First-principles data

| compound | symmetry | case | theory | remark | cell volume per atom [Å^3/atom] |
|---|---|---|---|---|---|
| Al₄Ru₅Hf | No. 123 | at 5 GPa | MS-PBEl | - | 13.8 |
| Ga5N4Sb | R3m | - | GFN1-xTB (tight binding) | - | 14.9 |
| EuLi₂GeS₄ | No. 121 | +0.75% biaxial strain in the (100) plane | PBEsol | - | 19.8 |
| Ni₃Mg₂O₈ | No. 12 | - | PBEsol | - | 9.7 |
| FeZrLuGe₂ | No. 12 | - | HSE06 | - | 17.5 |
| CoMoTi₂ | No. 225 | - | EAM (force field) | - | 15.7 |
| SnZnTi₆ | No. 123 | -3% uniaxial strain along [001] | r2SCAN | - | 16.9 |
| ZnDySi | No. 187 | - | HISS | - | 19.6 |
| Ag5Sn2 | P-1 | - | PBEsol | - | 18.7 |
| CoV₄Nb | No. 216 | - | HSE06 | doubtful | 14.1 |
| SnTi₂Ca₂O₈ | No. 12 | +3% uniaxial strain along [001] | r2SCAN | - | 13.0 |
| LiCu₂Au | No. 119 | +2.4% biaxial strain in the (110) plane | vdW-DF3-opt1 | - | 13.4 |
| HgCdSSe | No. 160 | - | r2SCAN | - | 27.5 |
| Hg4SnS5 | R-3m | - | MACE-MPA-0 (machine-learned potential) | - | 22.3 |
| AlRu₄Nb₂Ti | No. 166 | R-3m order with 100% unlike pairs | r2SCAN | - | 14.8 |
| hafnium indium carbide MAX phase | - | -2% uniaxial strain along [1-100] | MACE-MPA-0 (machine-learned potential) | - | 17.5 |